Computed values

LaBiO2Te (space group Cmcm), (110) surface by r²SCAN+rVV10 => specific surface energy 0.7 J m⁻²
(111)-oriented Ru₃Sn₄Sb₃ surface (space group Im3̄m) by r²SCAN => specific surface energy 1.0 J m⁻²
(010)-oriented PdH surface (space group Pbam) by r²SCAN => specific surface energy 1.0 J m⁻²
MgPd3O7 (space group R-3), (0001) surface by r²SCAN => specific surface energy 0.3 J m⁻²
ZnAs2Cl2 (space group P2/m), (103) surface by r²SCAN+rVV10 => specific surface energy 0.4 J m⁻²
(001)-oriented Os₂GeP₂S surface (space group Pm) by r²SCAN (remark: may be polar) => specific surface energy 1.6 J m⁻²
(0001)-oriented NaGa₃N₃H surface (space group P3m1) by r²SCAN (remark: may be polar) => specific surface energy 1.1 J m⁻²
(015)-oriented CsIn₂Sb₂ surface (space group Immm) by r²SCAN+rVV10 => specific surface energy 0.4 J m⁻²
(110)-oriented Ba₂TiNb₂WO₁₂ surface (space group P1) by r²SCAN+rVV10 => specific surface energy 1.2 J m⁻²
Ba2Sn (space group P63/mmc), (0001) surface by r²SCAN => specific surface energy 0.5 J m⁻²
(100)-oriented Cs₂CdGeSe₄ surface (space group C2/c) by r²SCAN+rVV10 => specific surface energy 0.3 J m⁻²
(211)-oriented ScOs₂Ga surface (space group Fm3̄m) by r²SCAN => specific surface energy 1.6 J m⁻²